DFT results

At the DFT-r2SCAN level, Am2O(PO4)2 [Cmce] shows an occupation n_2p per O atom of 4.8 and a VBM-referenced center of mass of the occupied O 2p partial DOS of -3.03 eV.
At the r2SCAN+rVV10 level, C11H24BrNO2 [P-1] shows a H–O nearest-neighbor distance of 1.01 angstrom, a C–H nearest-neighbor distance of 1.09 angstrom, a C–O nearest-neighbor distance of 1.21 angstrom, a C–N nearest-neighbor distance of 1.50 angstrom and a H–Br nearest-neighbor distance of 2.12 angstrom.
At the DFT-r2SCAN level, MgTa2Co2 [P4/mbm] shows a formation enthalpy of -0.03 eV/atom.
At the DFT-r2SCAN level, Ag5AsO6 [C2/m] shows an absorption cross section per unit volume of a small sphere in water from 400 to 700 nm of 17 μm²/μm³ and an absorption cross section per unit volume of a small sphere in water from 700 to 1350 nm of 17 μm²/μm³.
According to DFT-r2SCAN, Sr4Mg3Ga [P4/mmm] has a reflectance (λ = 450 nm) of 57 %, a reflectance (λ = 550 nm) of 64 %, a reflectance (λ = 633 nm) of 56 % and a reflectance (λ = 650 nm) of 55 %.
According to DFT-r2SCAN, Ti4GaC2P [P-6m2] has a volume per atom of 13.1 Å3/atom.
At the DFT-r2SCAN level, Rb2Pd3US6 [Fmmm] shows a magnetic moment at the U site of 1.81 Bohr magnetons.
At the DFT-r2SCAN level, CrMn4Al3 [P4/mmm] shows a mean Bader basin volume V_Bader of Cr of 12.6 Å3, a mean Bader basin volume V_Bader of Mn of 15.3 Å3 and a mean Bader basin volume V_Bader of Al of 12.1 Å3.